Calculated properties

- nitrogen-on-oxygen substitutional defect in amorphous indium-gallium-zinc oxide (In:Ga:Zn molar ratio of 3:1:2), at an O site originally bonded to Ga at 1.88 Å, Zn at 1.98 Å, In at 2.11 Å, In at 2.27 Å, Fermi level at the conduction band minimum, against ½N2 and ½O2: HISS (remark: a learned potential made the glass; not checked against measurements, and a related check on crystals missed; one site in one model; may include the glass's own relaxation) formation energy at charge +1 5.73 eV, formation energy at charge -1 3.20 eV